Task: estimate the r2SCAN result for the Mg-Cu-Zn compound MgCu₂Zn₄ in I4/mmm, No. 139.
Answer: density of states within about 0.2 eV of the Fermi energy 0.295 states/eV per atom

Q: What does PBEsol give for the (100) surface plane of NbNiSi (niobium nickel silicide) in P4/nmm, No. 129 (3.5 Å film)?
A: The density of states within about 0.2 eV of the Fermi energy is 0.873 states/eV per atom.

Task: estimate the N12 result for the Y-Ir-In compound Y₅Ir₄In in P4/mmm, No. 123 (remark: doubtful).
Answer: density of states within about 0.2 eV of the Fermi energy 0.466 states/eV per atom

Q: What does r2SCAN give for the V(001) surface in Fd-3m, No. 227 (4.6 Å film)?
A: The density of states within about 0.2 eV of the Fermi energy is 1.365 states/eV per atom.

Task: estimate the HSE06 result for the (11-20) surface plane of Ru-Co-Ni compound RuCoNi₂ in R-3m, No. 166 (5.1 Å film).
Answer: density of states within about 0.2 eV of the Fermi energy 0.299 states/eV per atom, near-E_F spin polarization -8.34 % and max. atomic spin moment m_s 2.261 Bohr magnetons

Q: What does HSE06 give for the (11-20) surface plane of LaNiGe (lanthanum nickel germanide) in P6₃/mmc, No. 194 (4.1 Å film)?
A: The density of states within about 0.2 eV of the Fermi energy is 1.188 states/eV per atom.

Q: What does PBEsol give for the (010) surface of WMoGeSi3 in Cmcm (4.0 Å film)?
A: The density of states within about 0.2 eV of the Fermi energy is 1.087 states/eV per atom.

Task: estimate the HSE06 result for the Zr₆C₅O(010) surface in C2/m, No. 12 (4.9 Å film).
Answer: density of states within about 0.2 eV of the Fermi energy 0.348 states/eV per atom

Q: What does PBEsol give for the (010) surface plane of WTi₂VC₄ (tungsten titanium vanadium carbide) in C2/m, No. 12 (6.0 Å film)?
A: The density of states within about 0.2 eV of the Fermi energy is 0.489 states/eV per atom.

Task: estimate the TM result for Y₃Au₂Ge₄ (yttrium gold germanide) in C2/m, No. 12.
Answer: density of states within about 0.2 eV of the Fermi energy 0.391 states/eV per atom

Task: estimate the optB88-vdW result for a slab cut parallel to the (111) plane of V-Pd compound VPd₃ (about 11 Å thick, with Zn for the outermost Pd).
Answer: density of states within about 0.2 eV of the Fermi energy 1.170 states/eV per atom, near-E_F spin polarization 63.83 % and max. atomic spin moment m_s 2.479 Bohr magnetons

Q: What does HSE06 give for the In-Sn compound In₂Sn₇ in P-31m, No. 162?
A: The density of states within about 0.2 eV of the Fermi energy is 0.410 states/eV per atom.

Q: What does vdW-DF-cx give for the (110) surface plane of Au-Cu compound Au₃Cu in Pmmm, No. 47 (6.1 Å film)?
A: The density of states within about 0.2 eV of the Fermi energy is 0.355 states/eV per atom.

Q: What does r2SCAN give for the (11-20) surface plane of ZrCo₂P₂ (zirconium cobalt phosphide) in P-3m1, No. 164 (7.3 Å film)?
A: The density of states within about 0.2 eV of the Fermi energy is 0.855 states/eV per atom.

Task: estimate the HSE06 result for the (11-20) surface plane of IrRhZn₄Si₂ (iridium rhodium zinc silicide) in P-6m2, No. 187 (10.1 Å film).
Answer: density of states within about 0.2 eV of the Fermi energy 0.229 states/eV per atom

Q: What does optB88-vdW give for the (010) surface plane of Rh-Pd compound RhPd₅ in Cmmm, No. 65 (17.4 Å film)?
A: The density of states within about 0.2 eV of the Fermi energy is 2.043 states/eV per atom.